First-principles data

ordered Mg0.2Cd0.8O (I-4, #82), S_O (next to 4 Cd), 1 out of 20 by r2SCAN => a-axis length 7.909 Å, c-axis length 5.025 Å, mean dopant–neighbour distance over the 4 closest atoms 2.491 Å, ΔV_atom/V_atom 1.981 %
ordered Zr0.5Ti0.5SeTe (P3m1, #156), Te_Se⁰ (next to 3 Zr), 24-site supercell by TASK => electronic density of states near the Fermi level (within about 0.4 eV) 0.286 states/eV per atom
ordered Sn0.25Si0.25Ge0.5 (Amm2, #38), Ge_Sn⁰ (next to 4 Ge), 32-atom cell, μi = μi(pure element) by PET-MAD-S 1.6 (machine-learned potential) => formation enthalpy -0.01 eV
NbSn2S5Se (P1), Ga substituting for Sn (next to 6 S), 1 in 8 by r2SCAN => electronic density of states near the Fermi level (within about 0.4 eV) 0.231 states/eV per atom
Ni8BC3 (P422, #89) by SCAN (remark: doubtful: it includes the strain energy of another functional's geometry) => formation energy from the elements 0.29 eV atom⁻¹
(10-10)-oriented Nb2IrCo3 surface (P6_3/mmc, #194), 8.2 Å thick by r2SCAN => mean nearest-neighbor separation 2.433 Å, extent of the slab's atomic coordinates along the surface normal 6.884 Å, smallest interatomic separation 2.193 Å
NbSiSe (P4/nmm), sheet, 3 layers by rVV10 => electron work function 4.70 eV
TiGaO3 (R3c) by HSE06 => largest local magnetic moment (spin contribution) 0.887 μ_B
SnPbS2 (Pmmm, #47), V_S⁰ (next to 6 Pb), 24-site supercell by HSE06 => calculated energy of the lowest unoccupied state relative to the highest occupied state 0.051 eV
Tl2ZrBr6 (R-3, #148) by r²SCAN+rVV10 => harmonic mean of the directional hole effective masses 1.436 m₀
(100)-oriented VAu surface (P2_1/m, #11), 10.9 Å thick by LDA => electron work function 4.50 eV
Mg3Y3Au2Ga (P-62m, #189), V_Y⁰, 27-site supercell by rev-vdW-DF2 => electronic density of states near the Fermi level (within about 0.4 eV) 0.665 states/eV per atom